| compound | symmetry | system | theory | remark | minimum stable charge state [e] |
|---|---|---|---|---|---|
| HfZrO4 (hafnium zirconate) | P-1 | C_i, ordered alloy | DD-RSH-CAM | a lower state may be missing; a further charge may be stable; this method missed its lab check | -2 |
| Ga3AlP4 | P-43m | Li on Ga's site, an ordered alloy | HSE06 | a further charge may be stable | -2 |
| ZnInGaO4 (IGZO) | R3m | Au_i | DD-RSH-CAM | a further charge may be stable; a lower state may be missing; this method missed its lab check | 0.00 |
| m-hafnium dioxide | - | C_i | HSE06 | a lower state may be missing; a further charge may be stable; this method missed its lab check | -2 |
| InAlP2 (indium aluminum phosphide) | P-4m2 | H_P | r2SCAN with HSE06 band edges | a charge may not be stable | -2 |
| Al4Sb3As | P-43m | Si_i, ordered alloy | DD-RSH-CAM | a lower state may be missing; a charge may not be stable; a further charge may be stable; this method missed its lab check | -2 |
| InAl3As4 (indium aluminum arsenide) | P-43m | Pt_i, ordered alloy | HSE06 | a lower state may be missing; a charge may not be stable; this method missed its lab check | -1 |
| Al7BN8 | Cm | Ru_i, ordered alloy | r2SCAN with HSE06 band edges | a lower state may be missing; the carriers may be the host's own; a charge may not be stable; a further charge may be stable | -2 |